We ran DFT (r2SCAN) on the (001) facet of monoclinic Pd$_{6}$CuGa$_{5}$ intermetallic [P2/m] (12.3 Å thick) and found that its calculated band gap E$_{g}$ is 0.00 eV. When arsenic at the nitrogen position (next to 1 Ta and 5 Zr) in monoclinic Zr$_{5}$TaN$_{6}$ (zirconium tantalum nitride) [Pm] (1-in-12 replacement) is calculated with DFT (r2SCAN), the substitution energy is 4.88 eV. When hafnium at the zirconium position (site 1 of 2) in monoclinic Zr$_{3}$W$_{3}$C$_{5}$ (zirconium tungsten carbide) [Cm] (x_Hf = 16.7%) is calculated with DFT-PBEsol, the density of states N(E) averaged over approximately E$_{F}$ ± 0.4 eV is 0.363 states/eV per atom. When a neutral scandium-site vacancy (site 3 of 3) in rhombohedral Y$_{4}$Sc$_{3}$InN$_{8}$ (yttrium scandium indium nitride) [R3m] (calculated in a cell of 48 atoms) is calculated with hybrid DFT (HSE06) (remark: doubtful: the moment doesn't fit the electron count, so bands are partly filled on this k-mesh), the calculated largest energy gap near the Fermi level is 0.947 eV, the calculated ε(lowest unoccupied) − ε(highest occupied) is 0.000 eV, the total magnetic moment per cell is 2.555 μB and the max. atomic spin moment m$_{s}$ is 0.425 μB. When tetragonal La$_{4}$Zr$_{3}$TiSi$_{4}$ (lanthanum zirconium titanium silicide) [I$\bar{4}$2m] is calculated with SCAN+rVV10, the volume per atom is 24.2 Å^3/atom. We ran DFT (r2SCAN) on a neutral In-on-Sb antisite (site 7 of 7) in InGa6Sb7 [P1] (28-atom cell) and found that its mean radial shift ⟨Δr⟩ of the defect's first neighbours (negative if inward) is -0.020 Å and its largest displacement magnitude among host-lattice atoms is 0.054 Å. We ran DFT (r2SCAN) on neutral interstitial helium in orthorhombic Mn$_{3}$Ir$_{4}$Ga intermetallic [Pmmm] (calculated in a cell of 32 atoms) and found that its density of states N(E) averaged over approximately E$_{F}$ ± 0.4 eV is 0.708 states/eV per atom, its spin polarization ratio near the Fermi energy is 28.00 %, its total magnetic moment per cell is 40.81 μB and its max. atomic spin moment m$_{s}$ is 3.558 μB. We ran vdW-DF3-opt2 on a neutral tungsten-site vacancy (10-fold site) in monoclinic NbW$_{2}$S$_{3}$Te$_{3}$ [Cm] (calculated in a cell of 27 atoms) and found that its density of states N(E) averaged over approximately E$_{F}$ ± 0.4 eV is 0.460 states/eV per atom. When a (010)-oriented monoclinic Sc$_{4}$S$_{5}$Se surface [C2/m] (3.7 Å thick) is calculated with rev-vdW-DF2 (remark: doubtful: it includes the strain energy of another functional's geometry), the surface energy γ is 0.74 J m-2. We ran hybrid DFT (HSE06) on sulfur at the nitrogen position (site 1 of 3) in trigonal HfZrCN [P3m1] (1-in-9 replacement) and found that its substitution energy is 1.92 eV. When indium at the gold position (site 1 of 3) in orthorhombic Ba$_{2}$Au$_{4}$Sn$_{3}$Sb (barium gold tin antimonide) [C222] (1-in-12 replacement) is calculated with GAM (remark: doubtful: it includes the strain energy of another functional's geometry), the substitution energy is 0.29 eV. When InBiSb [P63/mmc] is calculated with r²SCAN+rVV10, the density of states N(E) averaged over approximately E$_{F}$ ± 0.4 eV is 0.504 states/eV per atom. We ran hybrid DFT (HSE06) on the (110) facet of tetragonal ZrMoO$_{4}$ (zirconium molybdenum oxide) [I4$_{1}$/amd] (8.8 Å thick) and found that its magnetic moment is 0.33 μB/atom. When the (111) facet of cubic Fe$_{2}$Rh$_{6}$B (iron rhodium boride) [Fm$\bar{3}$m] (8.9 Å thick) is calculated with DFT-PBEsol, the density of states N(E) averaged over approximately E$_{F}$ ± 0.2 eV is 0.800 states/eV per atom, the spin polarization ratio near the Fermi energy is 10.13 % and the max. atomic spin moment m$_{s}$ is 3.314 μB. We ran hybrid DFT (HSE06) on Zn substituting for In (site 6 of 7) in In7P5Sb2 [Cm] (1 in 21) and found that its calculated ε(lowest unoccupied) − ε(highest occupied) is 0.000 eV, its total magnetic moment per cell is 0.999 μB and its max. atomic spin moment m$_{s}$ is 0.131 μB. We ran r²SCAN+SOC on a neutral carbon-site vacancy (next to 6 Ti) in rhombohedral Ta$_{2}$Ti$_{3}$C$_{5}$ (tantalum titanium carbide) [R$\bar{3}$m] (40-atom supercell, referenced to the pure elements) (remark: doubtful: it includes the strain energy of another functional's geometry) and found that its formation enthalpy is 1.10 eV. When thallium at the gallium position in monoclinic InGaAlSb$_{3}$ (indium gallium aluminum antimonide) [P2] (1-in-4 replacement) is calculated with DD-PBE0+SOC, the calculated ε(lowest unoccupied) − ε(highest occupied) is 0.192 eV. We ran HISS on the (001) surface of scheelite-type ScVO4 [I41/a] (13.2 Å film) and found that its conduction band minimum below the vacuum level is 4.80 eV. We ran rVV10 on a neutral aluminum-site vacancy in monoclinic Al$_{2}$Se$_{5}$ (aluminum selenide) [C2/m] (42-atom cell, Se-rich growth conditions) (remark: doubtful: the cell's symmetry or starting geometry may have kept it from a lower structure) and found that its formation enthalpy is 1.83 eV. We ran r²SCAN+SOC on the (100) facet of tetragonal MgLaSn intermetallic [I4/mmm] (6.8 Å thick) (remark: doubtful) and found that its density of states N(E) averaged over approximately E$_{F}$ ± 0.2 eV is 0.878 states/eV per atom. We ran DFT (r2SCAN) on a neutral silver-on-palladium antisite (site 4 of 4) in tetragonal Pt$_{2}$Pd$_{9}$Ag intermetallic [P4/mmm] (24-atom supercell, referenced to the pure elements) and found that its formation enthalpy is -0.07 eV. When orthorhombic Cs$_{2}$PdS$_{2}$ (cesium palladium sulfide) [Cmc2$_{1}$] is calculated with DFT-PBEsol, the electron effective mass is 0.96 m_e. When the (100) facet of tetragonal BaMgIn$_{3}$ intermetallic [I$\bar{4}$m2] (4.8 Å thick) is calculated with DFT-PBEsol, the work function Φ is 3.34 eV. We ran hybrid DFT (HSE06) on the (110) facet of tetragonal Ba$_{3}$MgAg$_{2}$ intermetallic [P4/mmm] (8.6 Å thick) and found that its work function Φ is 2.42 eV. When tetragonal CaFeSn$_{3}$ intermetallic [I4mm] is calculated with DFT-PBEsol, the density of states N(E) averaged over approximately E$_{F}$ ± 0.2 eV is 0.740 states/eV per atom, the spin polarization ratio near the Fermi energy is -43.41 %, the polycrystalline shear modulus in the Voigt-Reuss-Hill approximation is 17.61 GPa, the Hill Young's modulus E$_{H}$ is 48.28 GPa, the second-order elastic constant C$_{11}$ is 91.43 GPa and the second-order elastic constant C$_{12}$ is 41.50 GPa. We ran DFT (LDA) on arsenic at the sulfur position in rhombohedral CsAcS$_{2}$ (cesium actinium sulfide) [R$\bar{3}$m] (1-in-14 replacement) (remark: doubtful: it includes the strain energy of another functional's geometry) and found that its substitution energy is 3.49 eV. When rhombohedral SnAs (tin arsenide) [R3m] is calculated with DFT (LDA), the volume per atom is 27.0 Å^3/atom. When orthorhombic Li$_{4}$OBrCl [Cmcm] is calculated with LAK (remark: doubtful: it includes the strain energy of another functional's geometry), the excess enthalpy over a mechanical mixture of I4/mmm Li$_{4}$OBr$_{2}$ and I4/mmm Li$_{4}$OCl$_{2}$ is 5.988 meV per atom. We ran WC on a (100)-oriented monoclinic Hg$_{5}$S$_{3}$Se$_{2}$ surface [C2] (9.5 Å thick) (remark: doubtful: it includes the strain energy of another functional's geometry) and found that its surface energy γ is 0.40 J m-2. When arsenic at the oxygen position (6-fold site) in trigonal Ba$_{3}$SrNb$_{2}$O$_{9}$ (barium strontium niobium oxide) [P$\bar{3}$m1] (1-in-18 replacement) is calculated with DFT (r2SCAN), the c is 7.545 Å, the average bond length at the dopant site (2 nearest neighbors) is 2.633 Å and the per-atom volume change ΔV/V$_{0}$ is 4.038 %. When Zn$_{2}$SiO$_{4}$ phase II is calculated with DFT-PBEsol, the strong-absorption onset (α = 10 μm⁻¹) is 4.365 eV, the R at 589 nm is 9.975 %, the RI at 589 nm is 1.923, the absorption index k at 589 nm is 0.000, the RI at 193 nm is 2.090 and the absorption index k at 193 nm is 0.381. Experimentally, Zn2SiO4 (willemite, R-3) has a refractive index of 1.691 (at 589 nm). We ran BEEF-vdW on lithium at the magnesium position in monoclinic MgGa$_{2}$Se$_{2}$Te$_{2}$ [C2] (1-in-5 replacement) (remark: doubtful: it includes the strain energy of another functional's geometry) and found that its substitution energy is 0.80 eV.